Within rev-vdW-DF2//r²SCAN+rVV10, the ligand transfer F* + AlCl(CH3)2 → Cl* + AlF(CH3)2, which hands Cl to a top Hf atom (originally bonded to 6 F) on HfF4(100) (1.52 nm² cell) (remark: r2SCAN+rVV10 missed its lab check on barriers; a higher saddle may lie on the way; a lower path may exist; a more strongly bound state lies off this path) is found to have a max_(i<j) (Ej − Ei) along the reaction path, including desorption of 1.46 eV.
Within r²SCAN on HSE06 geometries, Ni on Ti's site in anatase TiO2 (I41/amd) (charge +1, spin 1/2, about Cs symmetry, nucleus: Ni with 6 O at 1.84 to 1.88 Å, part of the defect, 1.84 Å from the atom with the most spin) (remark: transition-metal guests' couplings missed their lab check; a lower, rearranged state exists) is found to have a Fermi contact term for ⁶¹Ni of 18.8 MHz and a ⁶¹Ni anisotropic hyperfine interaction constant b (A∥ = a + 2b) of 4.45 MHz.
CO adsorbed on Al/Cu-terminated η2-CuAl(001) (axes b < c < a) was studied in optB88-vdW//rev-vdW-DF2 (remark: the same calculation in rev-vdW-DF2 missed its lab check), where its E_ads (negative if bound) equals -0.80 eV and its E_f [CH4(g)/H2O(g)/H2(g) reference] equals 1.83 eV.
Within HSE06 on r²SCAN+rVV10 geometries, an α-In2Se3-type monolayer of Ga2S2Se (S-Ga-S-Ga-Se from the bottom) (the polar form is the one with its fourfold metal below, in the reversed form with its fourfold metal above, on the polar form's lattice) (remark: not checked against measurements) is found to have an E − E_polar of 31.00 meV per 5-atom cell and an electric potential of the vacuum above relative to the vacuum below of 1.769 V.
An Al atom (bonded to 3 Cl, and to N of the surface) of intact adsorbed AlCl3 on NH/TiN(111) (1 ML, bulk-continuation N sites) (at a coverage of 1.08/nm²) was studied in RPBE ΔSCF on r²SCAN+rVV10 geometries (remark: its lab check passed, but had no case like this; an idealized termination; its calibration, in a metal, may not carry over; a bond of the surface opens), where its Al 2p3/2 core-level binding energy (CLBE, Fermi-level reference, aligned to one measured peak) equals 74.40 eV.
A Cl atom (bonded to Cl) of intact adsorbed Cl2 on fluorine-terminated m-HfO2(001) with a bridging F density of 7.6 nm⁻² (at a coverage of 0.95/nm²) was studied in r²SCAN on r²SCAN+rVV10 geometries (remark: one of several forms of this termination; the surface is metastable, as it has a lower form), where its ground-state Bader charge of Cl equals -0.01 e.
the reactant complex of the gas-phase reaction Hf(CH3O)(MeCp)2(CH3) + B(OH)(OSiH3)2 → Hf(OB(OSiH3)2)(CH3O)(MeCp)2 + CH4 (singlet; second reactant: a molecular model of boron's hydroxyl; surface modeled: silica) was studied in PBE0-D3(BJ)//ωB97X-D3(BJ) (remark: not checked against measurements), where its enthalpy change from the free reactants at 298 K equals -65.4 kJ mol⁻¹.
As replacing N at an edge-type threading dislocation with an a-type Burgers vector in aluminum nitride (AlN) (P6_3mc, no. 186) (Burgers vector 1/3⟨11-20⟩, line along [0001], glide plane (1-100), core structure: 4 ring, one defect per 10.0 Å of line) was studied in HSE06 on r²SCAN geometries (remark: not checked against measurements), where its ground-state charge of the core-segregated defect with EF at the middle of the band gap equals 0.00 e, its most stable charge state in the bulk with the Fermi level at mid-gap equals 0.00 e, its (+2/0) transition level above the bulk valence band maximum for the defect at the dislocation core equals 1.97 eV, its (0/-1) transition level above the bulk valence band maximum for the defect at the dislocation core equals 3.67 eV, its (+2/+1) transition level above the bulk valence band maximum for the defect in bulk material equals 0.50 eV and its (+1/0) transition level above the bulk valence band maximum for the defect in bulk material equals 1.20 eV.